Calculated properties

formula & system & method & remark & net Bader charge of the nitrogen atom in the ground state [e] & final-state partial charge on N from Bader analysis, including the charge of the core hole [e] & Bader electrons gained by the adsorbate upon core-hole creation (overestimates the charge transfer) \\
\hline
(101) surface of α-cristobalite SiO₂ with a single-silanol density of 4.9 nm⁻² & N atom (in C9H27N3Sn; bonded to H, 2 C and Sn) of reacted Sn(iPr)(NMe2)3 (turned into C9H27N3Sn (with H2 from the slab, on O)), surface coverage 0.61 nm⁻² & r2SCAN on r2SCAN+rVV10 geometries & other products may be lower & -1.21 & -1.23 & 0.09 \\